Simulation summary

Pb5Ge3Se8, isolated sheet
functional: HSE06@PBE
remark: doubtful
ionization energy: 4.5 eV

TaMoCo2 (Cmmm), Pd incorporated on the Co sublattice (Pd_{Co}), 6.25% Pd
functional: DFT (PBEsol)
cell parameter a: 5.354 Å
b: 7.310 Å
lattice parameter c: 2.698 Å
average distance from the dopant site to its 12 nearest neighbors: 2.697 Å
change in average atomic volume: 1.131 %

SrCaSTe (R3m), (11-20) facet, 8.8 Å film
functional: SevenNet-0 (machine-learned potential)
surface energy γ: 0.6 J/m2

Ta2Te2SeS (P3m1)
functional: PBE+D3(BJ)
E_form: -0.6 eV atom⁻¹

ordered Hf0.25Zr0.75O2 (P1)
functional: revPBE
remark: doubtful
directional harmonic mean hole mass ⟨1/mh*⟩⁻¹: 2.362 m_e

palladium
functional: PW91
D(E) averaged from about 0.2 eV below to about 0.2 eV above EF: 2.100 states/eV per atom
mean carrier speed at the Fermi energy: 2.929 10⁵ m/s

TiGe2O6 (C2)
functional: r2SCAN meta-GGA
E_form: -2.3 eV atom⁻¹

CuNiAl2 (P4/mmm)
functional: MACE-MPA-0 (machine-learned potential)
mixing enthalpy with respect to Pm-3m NiAl and Pm-3m CuAl: -25.48 meV/atom